Relaxed structures from a DFT study of these cases:
- a Si vacancy with added 3 H near the interface of SiO2 on Si(001) (model 2)
- a Si vacancy near the interface of SiO2 on Si(001) (model 2)

They can include metastable forms and reference structures, such as a clean host or a free molecule. Learned potentials proposed many of the starting structures, and made any amorphous part.

A periodic cell (H9O84Si166, charge -1), relaxed in r2SCAN:
259
Lattice="12.1738 0 0 0 12.1738 0 0.0833 -0.0539 29.9199" pbc="T T T"
H 12.096 8.177 0.051
Si 9.055 6.956 0.238
Si 7.022 10.75 0.542
Si 4.067 5.243 0.681
O 7.835 7.941 0.672
Si 0.928 0.414 0.817
O 8.583 5.583 0.951
H 3.523 1.227 1.112
Si 10.041 3.011 1.097
O 3.82 6.794 1.061
Si 11.153 7.759 1.104
O 2.034 11.423 1.138
Si 4.907 1.757 1.225
Si 0.003 4.099 1.228
Si 10.902 11.645 1.252
O 2.97 9.102 1.882
Si 7.302 8.849 1.952
Si 6.139 0.051 2.217
Si 8.719 4.589 2.247
Si 1.122 2.337 2.298
Si 4.721 3.756 2.375
Si 3.519 7.652 2.419
Si 9.909 1.147 2.479
Si 12.043 6.07 2.472
Si 10.982 9.662 2.468
Si 2.5 10.567 2.455
Si 6.724 4.273 3.539
Si 5.571 8 3.506
Si 7.921 0.658 3.639
Si 9.021 9.191 3.626
Si 4.34 11.495 3.615
Si 2.945 2.999 3.684
Si 1.783 6.678 3.713
Si 10.262 5.457 3.828
Si 0.625 10.226 3.83
Si 11.635 1.81 3.874
Si 6.118 6.127 4.898
Si 3.667 1.159 4.98
Si 7.298 2.476 4.988
Si 9.629 7.35 5.048
Si 4.923 9.713 5.016
Si 8.48 10.993 5.026
Si 2.382 4.835 5.052
Si 0.037 12.107 5.133
Si 10.963 3.652 5.159
Si 1.209 8.434 5.172
Si 5.481 1.826 6.349
Si 4.282 5.474 6.309
Si 1.885 0.557 6.423
Si 9.101 3.032 6.424
Si 7.846 6.704 6.406
Si 11.492 7.884 6.436
Si 3.091 9.094 6.408
Si 6.689 10.357 6.406
Si 10.326 11.539 6.411
Si 0.61 4.264 6.485
Si 6.085 0.011 7.74
Si 4.874 3.652 7.716
Si 3.668 7.266 7.742
Si 9.73 1.196 7.766
Si 1.245 2.395 7.773
Si 8.491 4.87 7.762
Si 12.138 6.082 7.815
Si 7.268 8.531 7.769
Si 10.933 9.724 7.783
Si 2.476 10.918 7.784
Si 7.91 0.584 9.112
Si 11.579 1.777 9.121
Si 3.062 3.029 9.119
Si 6.678 4.249 9.123
Si 10.313 5.452 9.146
Si 1.829 6.7 9.12
Si 5.451 7.91 9.126
Si 9.103 9.115 9.121
Si 0.617 10.317 9.123
Si 4.288 11.572 9.128
Si 3.656 1.201 10.508
Si 7.271 2.39 10.466
Si 10.948 3.601 10.468
Si 2.443 4.861 10.46
Si 6.076 6.094 10.474
Si 9.726 7.307 10.476
Si 1.223 8.513 10.509
Si 4.856 9.746 10.484
Si 8.536 10.948 10.485
Si 12.191 12.128 10.507
Si 9.108 2.959 11.799
Si 0.608 4.253 11.794
Si 4.259 5.484 11.833
Si 7.899 6.726 11.823
Si 11.547 7.891 11.849
Si 6.699 10.361 11.811
Si 1.846 0.542 11.887
Si 5.468 1.814 11.887
Si 3.05 9.136 11.87
Si 10.37 11.506 11.879
Si 1.235 2.432 13.138
Si 8.48 4.825 13.065
Si 9.712 1.153 13.214
Si 4.881 3.679 13.225
Si 12.194 6.076 13.156
Si 3.655 7.307 13.18
Si 7.371 8.602 13.19
Si 6.032 12.114 13.225
Si 11.006 9.693 13.289
Si 2.417 10.885 13.334
Si 10.276 5.423 14.386
Si 11.59 1.835 14.475
Si 3.077 2.916 14.514
Si 6.745 4.286 14.546
Si 1.881 6.535 14.493
Si 5.551 7.936 14.465
Si 7.853 0.514 14.57
Si 9.169 9.163 14.664
Si 4.285 11.419 14.689
Si 0.609 10.241 14.767
H 2.688 3.937 15.512
Si 7.311 2.411 15.839
Si 10.844 3.63 15.798
H 3.783 5.65 15.801
Si 6.498 6.266 15.822
Si 9.513 7.122 15.811
Si 12.105 0.076 15.929
Si 3.65 1.131 15.912
H 1.285 5.169 15.885
Si 1.203 8.231 15.979
Si 4.905 9.552 16.065
Si 8.506 10.978 16.107
O 8.002 6.697 16.435
Si 0.233 4.841 16.978
Si 4.478 6.222 17.014
Si 9.251 2.556 17.145
Si 11.556 7.039 17.095
Si 10.081 0.276 17.187
Si 5.469 1.917 17.172
Si 1.759 0.726 17.252
Si 3.27 8.27 17.271
Si 6.783 9.975 17.483
O 5.065 3.255 17.995
H 2.111 11.756 18.129
O 1.381 2.03 18.193
O 5.973 0.868 18.309
O 9.022 3.301 18.619
Si 1.298 3.602 18.616
Si 4.297 4.543 18.578
O 11.397 7.51 18.667
O 10.513 10.01 18.766
O 3.057 8.548 18.893
O 2.78 4.149 18.953
Si 6.024 11.579 18.98
Si 10.639 11.561 19.246
Si 7.35 8.465 19.319
O 6.407 7.13 19.449
O 8.927 8.035 19.435
Si 10.46 8.552 19.448
O 4.56 11.233 19.593
O 12.15 11.838 19.798
O 0.505 3.705 20.023
O 5.036 4.945 19.97
Si 8.94 3.071 20.217
O 7.027 11.623 20.254
Si 3.019 8.289 20.488
H 7.039 9.232 20.544
O 9.643 11.845 20.505
O 8.008 1.802 20.55
Si 5.513 6.36 20.575
O 2.436 0.011 20.758
O 10.399 2.678 20.776
O 4.202 7.258 20.936
O 1.546 7.787 20.946
O 11.138 8.741 20.901
Si 8.207 0.257 20.981
O 8.352 4.364 21.005
Si 3.71 11.206 20.96
Si 0.857 0.074 21.094
Si 11.921 2.947 21.209
O 3.245 9.691 21.256
O 0.465 1.556 21.583
Si 0.12 7.941 21.702
O 6.429 5.974 21.866
O 11.683 6.456 21.891
O 4.611 11.67 22.217
Si 7.411 4.745 22.279
O 0.62 11.211 22.293
H 8.107 0.103 22.435
O 11.926 3.875 22.518
O 6.595 3.411 22.723
Si 11.921 5.382 23.058
O 0.26 8.755 23.106
Si 0.081 10.318 23.503
O 8.289 5.194 23.571
Si 4.641 -0.011 23.748
O 5.026 1.55 23.729
O 1.158 5.774 23.72
O 10.711 10.746 23.758
Si 6.152 2.636 24.072
O 10.798 5.522 24.201
O 3.18 11.939 24.408
O 5.728 11.376 24.635
Si 9.431 4.832 24.666
O 7.401 1.881 24.79
O 9.633 3.22 24.754
O 0.961 10.598 24.845
O 8.227 10.662 24.785
O 3.261 5.205 24.991
O 5.642 6.335 24.956
O 6.368 8.863 24.971
Si 9.753 11.114 25.007
O 5.513 3.723 25.076
O 9.716 0.56 25.204
Si 1.678 5.394 25.186
Si 8.896 1.944 25.424
Si 6.754 10.383 25.361
Si 4.766 5.079 25.488
Si 2.394 11.023 25.474
O 0.991 3.975 25.607
Si 6.038 7.592 25.894
O 3.279 9.723 25.862
O 9.113 5.448 26.123
O 1.317 6.612 26.199
O 10.337 10.205 26.207
O 2.916 2.482 26.581
O 0.45 1.556 26.816
Si 1.372 2.914 26.777
O 7.319 7.241 26.813
O 4.8 7.901 26.882
O 2.174 11.788 26.88
O 8.795 2.236 27.009
O 6.688 10.532 26.991
O 4.736 5.151 27.105
H 3.615 2.631 27.227
Si 8.231 6.019 27.34
Si 3.704 9.01 27.262
O 12.009 8.492 27.473
Si 1.089 7.43 27.582
Si 11.137 9.877 27.559
Si 0.914 0.235 27.671
O 7.287 4.792 27.834
O 2.406 8.319 27.93
O 12.036 11.196 27.854
O 5.392 2.908 28.095
O 1.1 3.696 28.148
Si 5.74 4.498 28.174
O 5.494 0.287 28.261
O 4.416 10.05 28.293
Si 5.832 10.861 28.358
O 9.284 0.157 28.486
Si 8.876 1.726 28.524
O 9.143 6.59 28.552
O 0.908 6.283 28.729
O 10.004 9.793 28.74
Si 5.851 1.664 29.045
O 1.275 0.752 29.166
O 7.447 1.823 29.268
Si 1.28 4.788 29.304
O 9.865 2.654 29.402
O 5.447 5.13 29.62
Si 9.39 11.094 29.573
O 2.852 4.708 29.752

A periodic cell (H9O84Si166, charge +1), relaxed in HSE06:
259
Lattice="12.1738 0 0 0 12.1738 0 0.0833 -0.0539 29.9199" pbc="T T T"
H 12.067 8.147 0.078
Si 9.024 6.929 0.26
Si 7.026 10.732 0.555
Si 4.079 5.234 0.695
O 7.813 7.917 0.706
Si 0.919 0.397 0.847
O 8.562 5.565 0.992
Si 10.036 2.995 1.124
O 3.864 6.782 1.097
Si 11.122 7.734 1.127
H 3.516 1.205 1.177
Si 4.903 1.734 1.25
Si 12.167 4.084 1.245
O 2.031 11.418 1.176
Si 10.9 11.626 1.289
O 2.966 9.083 1.914
Si 7.291 8.837 1.971
Si 6.142 0.029 2.232
Si 1.111 2.324 2.317
Si 8.713 4.566 2.275
Si 4.725 3.737 2.387
Si 3.522 7.637 2.439
Si 9.906 1.131 2.507
Si 12.025 6.051 2.491
Si 10.972 9.637 2.492
Si 2.498 10.548 2.475
Si 5.569 7.988 3.53
Si 6.716 4.242 3.566
Si 9.011 9.173 3.644
Si 4.345 11.474 3.629
Si 7.916 0.637 3.658
Si 2.942 2.982 3.689
Si 1.774 6.657 3.717
Si 0.618 10.204 3.844
Si 11.631 1.795 3.893
Si 10.254 5.437 3.85
Si 6.112 6.106 4.908
Si 3.662 1.14 4.982
Si 7.284 2.445 5.014
Si 4.923 9.695 5.035
Si 8.474 10.974 5.04
Si 2.374 4.815 5.053
Si 9.616 7.332 5.059
Si 0.031 12.085 5.141
Si 10.952 3.632 5.175
Si 1.205 8.41 5.177
Si 4.273 5.453 6.307
Si 1.881 0.539 6.423
Si 5.463 1.79 6.37
Si 9.09 3.01 6.435
Si 7.836 6.683 6.417
Si 11.484 7.863 6.433
Si 3.084 9.074 6.409
Si 6.688 10.333 6.422
Si 10.321 11.518 6.416
Si 0.604 4.246 6.487
Si 4.864 3.633 7.714
Si 3.661 7.245 7.735
Si 9.72 1.173 7.766
Si 1.236 2.375 7.768
Si 8.476 4.849 7.768
Si 12.126 6.063 7.81
Si 7.262 8.506 7.783
Si 10.926 9.699 7.78
Si 2.467 10.896 7.781
Si 6.066 12.142 7.763
Si 7.899 0.561 9.106
Si 11.571 1.758 9.11
Si 3.056 3.004 9.108
Si 6.661 4.227 9.125
Si 10.304 5.432 9.141
Si 1.82 6.68 9.104
Si 5.435 7.887 9.128
Si 9.103 9.097 9.126
Si 0.607 10.303 9.109
Si 4.262 11.521 9.155
Si 2.433 4.845 10.437
Si 3.657 1.18 10.495
Si 7.263 2.366 10.453
Si 10.93 3.58 10.454
Si 6.061 6.078 10.472
Si 9.708 7.278 10.477
Si 1.213 8.491 10.486
Si 4.836 9.685 10.527
Si 8.523 10.931 10.476
Si 12.177 12.108 10.489
Si 1.842 0.516 11.845
Si 9.094 2.941 11.784
Si 0.608 4.212 11.761
Si 4.248 5.427 11.824
Si 7.876 6.718 11.82
Si 11.536 7.919 11.822
Si 6.69 10.349 11.807
Si 5.47 1.783 11.872
Si 2.992 9.075 11.915
Si 10.353 11.511 11.861
Si 8.432 4.801 13.033
Si 1.238 2.394 13.098
Si 12.087 6.023 13.092
Si 9.699 1.152 13.206
Si 4.894 3.642 13.208
Si 3.679 7.204 13.243
Si 7.351 8.595 13.177
Si 6.043 12.104 13.22
Si 10.974 9.706 13.272
Si 2.42 10.891 13.315
Si 11.595 1.833 14.432
Si 10.204 5.418 14.361
Si 1.652 6.805 14.433
Si 3.078 2.881 14.463
Si 5.554 7.937 14.497
Si 7.852 0.525 14.576
Si 6.735 4.273 14.55
Si 9.135 9.194 14.65
Si 0.579 10.332 14.711
Si 4.291 11.414 14.664
H 2.669 3.926 15.437
Si 10.924 3.67 15.736
H 1.427 5.438 15.665
H 3.844 5.574 15.801
Si 6.506 6.257 15.822
Si 9.482 7.151 15.762
Si 12.119 0.117 15.918
Si 3.693 1.134 15.876
Si 7.364 2.43 15.857
Si 1.152 8.408 16.056
Si 4.909 9.576 16.065
Si 8.502 11.001 16.11
O 8.006 6.698 16.421
Si 0.359 4.992 16.797
Si 4.474 6.216 17.002
Si 11.531 7.139 17.048
Si 10.112 0.285 17.175
Si 1.797 0.773 17.2
Si 5.495 1.931 17.169
Si 9.334 2.597 17.152
Si 3.287 8.282 17.27
Si 6.781 10 17.497
O 5.019 3.27 17.942
O 1.42 2.156 18.013
H 2.12 11.868 18.159
O 5.941 0.885 18.318
Si 1.348 3.693 18.497
O 9.103 3.335 18.612
Si 4.312 4.554 18.591
O 11.324 7.466 18.633
O 10.568 10.006 18.7
O 3.066 8.514 18.878
O 2.787 4.202 18.993
Si 6.019 11.601 19
Si 10.674 11.548 19.228
Si 7.337 8.496 19.346
O 8.918 8.102 19.446
Si 10.46 8.571 19.432
O 6.407 7.155 19.455
O 4.572 11.217 19.607
O 0.325 3.823 19.731
O 12.168 11.848 19.788
O 5.089 4.945 19.947
Si 8.969 3.094 20.215
O 7.039 11.643 20.249
O 8.059 1.8 20.477
Si 3.027 8.264 20.485
O 9.646 11.814 20.45
Si 5.537 6.358 20.586
H 7.008 9.271 20.557
O 2.449 -0.032 20.74
O 10.416 2.722 20.811
O 11.178 8.786 20.847
O 4.2 7.223 20.917
O 1.546 7.776 20.908
Si 8.239 0.268 20.957
O 8.343 4.369 20.987
Si 3.723 11.181 20.978
Si 0.883 0.16 21.061
Si 11.962 3.067 21.059
O 3.262 9.661 21.24
O 0.617 1.722 21.327
Si 0.147 8.019 21.697
O 6.447 5.969 21.867
O 11.664 6.577 21.964
O 4.602 11.634 22.24
O 12.09 4.005 22.34
Si 7.424 4.734 22.288
H 8.163 0.138 22.411
O 0.548 11.471 22.36
O 6.615 3.399 22.715
Si 11.956 5.434 23.05
O 0.35 8.925 23.018
Si 0.094 10.449 23.508
O 8.308 5.175 23.568
O 5.051 1.532 23.694
Si 4.661 -0.022 23.767
O 1.16 5.83 23.758
O 10.706 10.759 23.785
Si 6.152 2.632 24.067
O 10.815 5.435 24.171
O 3.215 11.951 24.45
O 5.756 11.367 24.635
Si 9.437 4.81 24.678
O 7.39 1.89 24.809
O 9.62 3.202 24.792
O 8.236 10.628 24.808
O 0.973 10.677 24.848
O 5.482 3.72 25.039
O 3.248 5.219 25.011
O 5.633 6.327 24.96
O 6.365 8.851 24.985
Si 9.75 11.105 25.04
O 9.689 0.548 25.234
Si 1.67 5.409 25.218
Si 6.76 10.364 25.378
Si 8.876 1.931 25.459
Si 4.755 5.072 25.487
Si 2.403 11.055 25.511
O 0.98 3.988 25.621
Si 6.027 7.578 25.902
O 3.251 9.736 25.904
O 9.123 5.462 26.119
O 1.303 6.611 26.241
O 10.348 10.202 26.233
O 2.905 2.498 26.563
Si 1.368 2.926 26.788
O 7.305 7.221 26.821
O 0.442 1.573 26.858
O 4.783 7.893 26.876
O 2.175 11.82 26.911
O 8.773 2.212 27.043
O 6.682 10.525 27.004
O 4.745 5.124 27.102
H 3.598 2.588 27.222
Si 8.224 6.006 27.343
Si 3.698 9 27.282
O 12.018 8.501 27.513
Si 1.088 7.431 27.619
Si 11.146 9.881 27.586
Si 0.907 0.248 27.701
O 7.285 4.771 27.826
O 12.039 11.204 27.875
O 2.411 8.305 27.962
O 5.392 2.885 28.113
O 1.129 3.711 28.163
Si 5.742 4.474 28.173
O 5.485 0.264 28.293
O 4.427 10.021 28.318
Si 5.831 10.843 28.372
O 9.286 0.152 28.534
Si 8.861 1.712 28.558
O 9.113 6.566 28.578
O 0.903 6.288 28.769
O 10.015 9.795 28.768
Si 5.842 1.643 29.063
O 1.258 0.747 29.205
O 7.434 1.794 29.303
Si 1.278 4.793 29.326
O 9.841 2.646 29.438
O 5.439 5.102 29.619
Si 9.394 11.084 29.602
O 2.833 4.718 29.818

A periodic cell (H9O84Si166, net moment 1 μB), relaxed in HSE06:
259
Lattice="12.1738 0 0 0 12.1738 0 0.0833 -0.0539 29.9199" pbc="T T T"
H 12.075 8.157 0.07
Si 9.034 6.941 0.258
Si 7.028 10.742 0.554
Si 4.077 5.243 0.697
O 7.821 7.926 0.702
Si 0.929 0.405 0.838
O 8.575 5.573 0.983
Si 10.039 3.005 1.118
O 3.861 6.792 1.094
Si 11.133 7.745 1.123
H 3.525 1.216 1.169
Si 4.912 1.746 1.249
Si 12.17 4.094 1.246
O 2.039 11.426 1.17
Si 10.908 11.636 1.28
O 2.974 9.096 1.908
Si 7.299 8.847 1.97
Si 6.149 0.041 2.231
Si 1.12 2.333 2.308
Si 8.722 4.579 2.271
Si 4.731 3.749 2.386
Si 3.529 7.65 2.439
Si 9.915 1.14 2.499
Si 12.035 6.063 2.489
Si 10.982 9.65 2.487
Si 2.506 10.56 2.473
Si 5.576 8.002 3.527
Si 6.726 4.26 3.558
Si 9.021 9.186 3.639
Si 4.351 11.487 3.626
Si 7.926 0.65 3.652
Si 2.948 2.993 3.687
Si 1.783 6.671 3.718
Si 10.263 5.45 3.846
Si 0.627 10.216 3.841
Si 11.64 1.806 3.885
Si 6.122 6.121 4.906
Si 3.671 1.153 4.98
Si 7.299 2.464 5.002
Si 4.93 9.71 5.032
Si 8.485 10.988 5.035
Si 2.384 4.828 5.052
Si 9.628 7.346 5.055
Si 0.04 12.099 5.136
Si 10.966 3.645 5.168
Si 1.213 8.424 5.178
Si 4.283 5.467 6.306
Si 1.889 0.552 6.42
Si 5.479 1.815 6.355
Si 9.104 3.023 6.428
Si 7.848 6.697 6.411
Si 11.493 7.877 6.434
Si 3.094 9.088 6.409
Si 6.697 10.351 6.416
Si 10.331 11.531 6.412
Si 0.614 4.259 6.486
Si 6.086 0 7.745
Si 4.876 3.647 7.711
Si 3.672 7.259 7.735
Si 9.734 1.188 7.761
Si 1.248 2.388 7.767
Si 8.493 4.863 7.76
Si 12.138 6.076 7.81
Si 7.275 8.522 7.774
Si 10.936 9.715 7.779
Si 2.477 10.912 7.779
Si 7.915 0.577 9.103
Si 11.583 1.771 9.11
Si 3.066 3.021 9.108
Si 6.679 4.242 9.116
Si 10.315 5.446 9.14
Si 1.831 6.696 9.106
Si 5.452 7.905 9.12
Si 9.111 9.11 9.122
Si 0.617 10.313 9.112
Si 4.284 11.561 9.128
Si 7.277 2.381 10.45
Si 2.445 4.858 10.439
Si 3.661 1.195 10.496
Si 10.944 3.592 10.453
Si 6.081 6.09 10.46
Si 9.726 7.296 10.473
Si 1.226 8.506 10.491
Si 4.86 9.735 10.483
Si 8.538 10.945 10.476
Si 12.189 12.121 10.492
Si 9.108 2.951 11.786
Si 0.615 4.232 11.765
Si 4.267 5.459 11.811
Si 7.895 6.725 11.815
Si 11.552 7.902 11.833
Si 6.702 10.363 11.8
Si 1.847 0.531 11.859
Si 5.48 1.8 11.864
Si 3.04 9.13 11.859
Si 10.369 11.51 11.866
Si 8.47 4.816 13.04
Si 1.237 2.414 13.106
Si 12.153 6.041 13.119
Si 9.71 1.154 13.206
Si 4.903 3.662 13.194
Si 3.704 7.291 13.158
Si 7.37 8.605 13.171
Si 6.041 12.114 13.214
Si 10.999 9.701 13.274
Si 2.423 10.889 13.314
Si 11.593 1.838 14.449
Si 10.252 5.41 14.375
Si 1.795 6.757 14.387
Si 3.088 2.909 14.456
Si 6.75 4.28 14.536
Si 5.564 7.946 14.468
Si 7.853 0.521 14.567
Si 9.158 9.18 14.643
Si 0.6 10.287 14.736
Si 4.286 11.428 14.666
H 2.697 3.98 15.402
Si 7.325 2.418 15.845
Si 10.859 3.631 15.778
H 3.838 5.609 15.771
Si 6.508 6.264 15.805
Si 9.502 7.137 15.771
Si 12.11 0.099 15.913
Si 3.655 1.147 15.879
H 1.313 5.157 15.861
Si 1.175 8.311 16.013
Si 4.898 9.567 16.05
Si 8.497 10.982 16.096
O 8.009 6.698 16.408
Si 0.265 4.88 16.921
Si 4.477 6.217 16.986
Si 9.275 2.557 17.148
Si 11.54 7.067 17.068
Si 10.091 0.266 17.166
Si 1.771 0.754 17.222
Si 5.464 1.928 17.158
Si 3.274 8.269 17.259
Si 6.77 9.986 17.478
O 5.025 3.261 17.963
O 1.402 2.084 18.12
H 2.121 11.806 18.122
O 5.947 0.875 18.292
O 9.073 3.289 18.625
Si 1.302 3.635 18.586
Si 4.29 4.552 18.572
O 11.348 7.484 18.64
O 10.546 10.002 18.741
O 3.061 8.515 18.875
O 2.767 4.192 18.957
Si 6.012 11.593 18.975
Si 10.655 11.552 19.228
Si 7.335 8.484 19.324
O 8.912 8.071 19.425
Si 10.452 8.553 19.437
O 6.393 7.151 19.45
O 4.559 11.24 19.595
O 12.155 11.854 19.783
O 0.431 3.729 19.936
O 5.048 4.954 19.943
Si 8.951 3.074 20.226
O 7.033 11.632 20.228
O 8.027 1.797 20.531
Si 3.018 8.276 20.478
H 7.023 9.261 20.539
O 9.641 11.834 20.462
Si 5.514 6.361 20.575
O 2.433 -0.009 20.749
O 10.395 2.704 20.83
O 4.192 7.242 20.927
O 1.539 7.791 20.922
O 11.14 8.73 20.877
Si 8.217 0.253 20.961
O 8.333 4.362 20.989
Si 3.71 11.198 20.962
Si 0.859 0.096 21.081
Si 11.933 2.981 21.185
O 3.253 9.679 21.229
O 0.509 1.602 21.514
Si 0.124 7.956 21.698
O 6.427 5.966 21.858
O 11.69 6.48 21.914
O 4.598 11.651 22.226
Si 7.407 4.737 22.278
O 0.582 11.278 22.302
H 8.127 0.086 22.412
O 12.006 3.91 22.483
O 6.594 3.405 22.72
Si 11.935 5.396 23.07
O 0.275 8.802 23.073
Si 0.081 10.352 23.504
O 8.289 5.18 23.564
O 5.04 1.534 23.714
Si 4.651 -0.022 23.755
O 1.149 5.804 23.758
O 10.709 10.748 23.779
Si 6.146 2.635 24.069
O 10.79 5.494 24.188
O 3.201 11.937 24.432
O 5.745 11.363 24.624
Si 9.421 4.828 24.672
O 7.392 1.897 24.805
O 9.62 3.22 24.782
O 0.974 10.617 24.832
O 8.233 10.64 24.807
O 3.247 5.218 25.012
O 5.631 6.332 24.964
O 6.367 8.854 24.988
Si 9.751 11.111 25.027
O 5.482 3.722 25.052
O 9.694 0.557 25.211
Si 1.669 5.407 25.218
Si 8.883 1.942 25.444
Si 6.756 10.372 25.372
Si 4.754 5.077 25.49
Si 2.395 11.033 25.489
O 0.982 3.989 25.636
Si 6.026 7.584 25.906
O 3.262 9.731 25.895
O 9.102 5.463 26.12
O 1.306 6.618 26.233
O 10.345 10.215 26.228
O 2.902 2.483 26.583
Si 1.367 2.924 26.798
O 7.3 7.229 26.831
O 0.439 1.573 26.857
O 4.784 7.896 26.884
O 2.158 11.806 26.884
O 8.789 2.217 27.03
O 6.676 10.536 26.998
O 4.74 5.132 27.105
H 3.604 2.612 27.225
Si 8.219 6.012 27.349
Si 3.698 9.006 27.282
O 12.012 8.504 27.504
Si 1.085 7.436 27.611
Si 11.14 9.886 27.581
Si 0.907 0.244 27.693
O 7.281 4.778 27.835
O 12.035 11.204 27.876
O 2.406 8.315 27.957
O 5.383 2.895 28.113
O 1.125 3.708 28.172
Si 5.737 4.483 28.177
O 5.481 0.273 28.291
O 4.424 10.031 28.316
Si 5.83 10.852 28.37
O 9.289 0.16 28.528
Si 8.867 1.721 28.548
O 9.117 6.575 28.574
O 0.902 6.29 28.758
O 10.009 9.8 28.761
Si 5.842 1.652 29.061
O 1.275 0.742 29.192
O 7.435 1.807 29.283
Si 1.278 4.799 29.328
O 9.843 2.656 29.43
O 5.437 5.114 29.62
Si 9.396 11.092 29.599
O 2.836 4.729 29.81
